First-principles data

Crystal & Symmetry & Functional & Result \\
\hline
rhombohedral Sc4AgInGa2 & R-3m, no. 166 & r2SCAN & Sc 3d contribution to N(EF) in states per eV per Sc atom 1.13; Ag 4d contribution to N(EF) in states per eV per Ag atom 0.16; In 5s contribution to N(EF) in states per eV per In atom 0.024; In 5p contribution to N(EF) in states per eV per In atom 0.35; Ga 4s contribution to N(EF) in states per eV per Ga atom 0.023; Ga 4p contribution to N(EF) in states per eV per Ga atom 0.19 \\
monoclinic NiRh2Sn4 & C2/m, no. 12 & r2SCAN & wavelength of the dip in R(λ) 400 nm; reflectance R(λ_dip) 49 % \\